Computed values

4-atom zinc nucleus on the clean NiAl(110) surface, lowest-energy 3D or upright configuration; r²SCAN+rVV10; closest Zn···Zn contact within the cluster 2.42 Å; d_min(Ni_surf) 2.33 Å; net Bader charge of the cluster 0.08 e; cluster-projected net spin moment, Hirshfeld scheme 0.0 μ_B; energy to detach the cluster from the support with its shape held frozen (positive if bound) 5.40 eV
a 2-atom Zn cluster on Ag(111), lowest flat-lying form; r²SCAN+rVV10; closest Zn···Zn contact within the cluster 2.63 Å; d_min(Ag_surf) 2.62 Å; net Bader charge of the cluster 0.30 e; cluster-projected net spin moment, Hirshfeld scheme 0.0 μ_B; energy to detach the cluster from the support with its shape held frozen (positive if bound) 2.27 eV
a 6-atom Zn cluster on Ru(0001), with a quarter layer of O in hcp hollows (2×2), lowest heaped or upright form; r²SCAN+rVV10 (remark: the slab's magnetism may be an artefact); closest Zn···Zn contact within the cluster 2.51 Å; d_min(O_surf) 2.13 Å; net Bader charge of the cluster 1.32 e; cluster-projected net spin moment, Hirshfeld scheme 0.0 μ_B; energy to detach the cluster from the support with its shape held frozen (positive if bound) 8.59 eV
6-atom zinc nucleus on the clean TiC(100) surface, lowest-energy structure lying parallel to the surface; r²SCAN+rVV10; closest Zn···Zn contact within the cluster 2.39 Å; d_min(C_surf) 2.02 Å; net Bader charge of the cluster 1.16 e; cluster-projected net spin moment, Hirshfeld scheme 0.0 μ_B; energy to detach the cluster from the support with its shape held frozen (positive if bound) 7.21 eV
Zn_4 on hydroxylated monoclinic HfO₂(1̄11), terminal OH density 2.3 nm⁻², bridging OH density 2.3 nm⁻², lowest-energy 3D or upright configuration; r²SCAN+rVV10; closest Zn···Zn contact within the cluster 2.49 Å; d_min(O_surf) 2.00 Å; net Bader charge of the cluster 0.14 e; cluster-projected net spin moment, Hirshfeld scheme 0.0 μ_B; energy to detach the cluster from the support with its shape held frozen (positive if bound) 1.28 eV